When ordered Ba0.5Sr0.5GaSn in P4mm, #99 (lattice fixed to that of BaSrGa2Al2) is calculated with r2SCAN, the (ρλ)_c is 40.30 10⁻¹⁶ Ω m².

When La2Ni8PtSi in Immm, #71 is calculated with HISS, the volume is 14 A^3/atom.

We ran PBEsol on Cs2Cd2SSe2 in C2/m, #12 (under biaxial strain of -2% in the (100) plane) and found that its volume is 32 A^3/atom.

When Sc2SbTe in P-6m2, #187 is calculated with PBEsol, the formation enthalpy is -1.1 eV atom⁻¹.

We ran RPA@r2SCAN on Ti4N in Cmmm, #65 and found that its formation enthalpy is -0.8 eV atom⁻¹.

We ran r2SCAN on K2CdGeO4 in I-4 (remark: doubtful) and found that its hole eff. mass (directional harmonic avg.) is 5.070 m_0.

We ran r2SCAN on CsMgAgO2 in Cmme, #67 and found that its me* is 0.71 m_0.

When ordered W0.5Mo0.5Ru in P4/mmm, #123 is calculated with SOGGA, the C13 is 269.2 GPa, the C33 is 452.3 GPa, the C44 is 167.8 GPa, the νH is 0.318, the aggregate compressional wave velocity VP is 6.024 km/s and the transverse acoustic velocity vT in polycrystalline form is 3.115 km/s.

We ran r2SCAN on BaPt4Cd in F-43m, #216 (under biaxial strain of +1% in the (001) plane) (remark: without LO-TO splitting) and found that its ω_max(Γ) is 192 cm⁻¹.

When YSc2In2N5 in Cm (+3% biaxial strain in the (001) plane) is calculated with PBEsol, the lowest zone-center optical phonon frequency (negative if imaginary) is 95.07 cm⁻¹.

We ran r2SCAN+rVV10 on ordered MgS0.5Se0.25Te0.25 in I-42m, #121 and found that its formation enthalpy is -1.4 eV atom⁻¹.

When ZrPtAg in I4mm, #107 is calculated with OFR2, the formation enthalpy is -0.7 eV atom⁻¹.